amorphous InGaZnO4 with a low mass density of 5.53 g cm⁻³, O atom (bonded to 2 In and 2 Zn; 3.28 Å from the defect) at an O vacancy holding one H (charge -1; as H on metal; the missing O was bonded to 3 In and 1 Ga; nearest metals Zn at 1.4 Å, In at 1.8 Å, In at 2.3 Å, Ga at 3.0 Å and Ga at 3.5 Å); LAK on r2SCAN geometries (remark: such values missed their lab check; a learned potential made the glass; metals trap two of the electrons, and in HSE06 such forms are almost never as stable as charge +1; includes a lasting rearrangement of the glass); ¹⁷O QCC (C_Q): 2.56 MHz
amorphous In-Zn oxide (In:Zn = 5:1), O atom (bonded to 3 In; 3.63 Å from the defect) at an O vacancy (charge 0; the missing O was bonded to 3 In and 1 Zn; nearest metals In at 1.8 Å, Zn at 2.4 Å, In at 2.6 Å, In at 2.7 Å and In at 3.0 Å); LAK on r2SCAN geometries (remark: such values missed their lab check; a learned potential made the glass; it may ionize in a larger cell); ¹⁷O QCC (C_Q): 4.57 MHz
amorphous phase of In-Ga-Zn-O with 2:1:1 cation stoichiometry, O atom (bonded to 2 In and 2 Zn; 2.88 Å from the defect) at an O vacancy (charge +2; the missing O was bonded to 2 In and 1 Zn; nearest metals In at 2.2 Å, Zn at 2.4 Å, In at 2.4 Å, In at 3.1 Å and Zn at 3.2 Å); HSE06 on r2SCAN geometries (remark: such values missed their lab check; a learned potential made the glass); ¹⁷O QCC (C_Q): -2.82 MHz